When the dissociation of adsorbed Al(N(CH3)2)2F into adsorbed Al(N(CH3)2)F and N(CH3)2 on Al/Ru-terminated RuAl(110) is calculated with r2SCAN+rVV10//rev-vdW-DF2 (remark: the same calculation in rev-vdW-DF2 missed its lab check; the slab's lower magnetic state isn't used), the Ea from the adsorbed reactant is 0.58 eV and the apparent activation barrier, referenced to the gas-phase reactant is -2.68 eV.
When InGaZnO4:S (R3m, 2.78% substitution on the O site, [S] = 1.4×10²¹ cm⁻³) (separate Ga and Zn layers, neutral dopants (periodic supercell), site neighbored by 1 Ga and 3 Zn, pristine r2SCAN lattice, site symmetry Cs, spin-orbit coupling excluded) is calculated with TASK on r2SCAN geometries (remark: not checked against measurements; another form is close in energy, and other methods may prefer it), the electron–dopant coupling strength (RMS matrix element × cell volume, Δk = 0.73 Å⁻¹, 1.51 eV from the CB edge) is 22 eV Å³.
We ran r2SCAN on r2SCAN+rVV10 geometries on 2H-WSe2:Te (P63/mmc, [Te] = 6.7×10²⁰ cm⁻³, 2.08% of Se sites) (non-SOC calculation, bulk layered phase, ordered array of charge-neutral dopants, undoped lattice constants from r2SCAN+rVV10) (remark: not checked against measurements) and found that its v_doped/v_undoped (conduction band velocity, supercell folding corrected, at the filling level for one electron per dopant) is 1, its conduction-band spectral weight after unfolding, at the energy one electron per impurity atom would reach is 98 %, its relative Te weight in conduction-band states at the one-electron-per-dopant filling level is 1.1 % and its host CB weight on the substitution site before doping (at EF for one electron per dopant) is 0.5 %.
When oxygen-site fluorine (F_O) in theta-Al2O3 (O site with 3 Al ligands, mean bond length 1.79 Å, net spin moment 0 μB when the charge is +1 and 1 μB when it is 0, metastable geometry at charge +1) is calculated with r2SCAN meta-GGA (remark: one charge is never the lowest (negative U); such barriers missed their lab check, and real ones can be far lower), the classical hole-capture energy barrier from the crossing of the configuration-coordinate curves, initial charge 0 is 0.78 eV.
When an O atom (bonded to 3 Ga; 3.75 Å from the defect) at an O vacancy holding one H (charge -1; as H on metal; the missing O was bonded to 2 Ga and 1 Zn; nearest metals Ga at 1.4 Å, Ga at 1.8 Å, Zn at 2.8 Å, Ga at 3.2 Å and Ga at 3.3 Å) in amorphous ternary oxide containing gallium and zinc in a mole ratio of 5 to 1 is calculated with r2SCAN meta-GGA (remark: such values missed their lab check; a learned potential made the glass; metals trap two of the electrons), the C_Q (e²qQ/h) of ¹⁷O is 6.59 MHz and the EFG tensor asymmetry is 0.53.
We ran HSE06 on r2SCAN geometries on the recoil ejection of F from the surface of fluorinated monoclinic ZrO2(-111), with 18.0 F per nm² (kick along the outward normal to the F atom, which has 1 F-Zr bond to the surface and is outermost, 1.33 nm² cell at 0 K) (remark: not checked against measurements) and found that its single-point removal energy of neutral F with no geometry optimization is 6.37 eV.
We ran r2SCAN meta-GGA on Na on Ni's site in amorphous Ni50Ta50 (mean over sites) (remark: not checked against measurements; a learned potential made the glass; only 1 site gave a value; sites were chosen for an easy hop of the host's atom) and found that its binding energy to a neighboring Ni vacancy (positive = attractive) is 0.00 eV.
When B on Ta's site in amorphous Ta50Si20N30 (mean over sites) is calculated with PBEsol on r2SCAN geometries (remark: not checked against measurements; a learned potential made the glass; some hops differ from the host atom's; only 1 site gave a value; sites were chosen for an easy hop of the host's atom), the binding energy to a neighboring Ta vacancy (positive = attractive) is 0.27 eV and the difference in vacancy-mediated diffusion activation energy from Ta self-diffusion, taken as barrier difference less vacancy binding energy is -1.24 eV.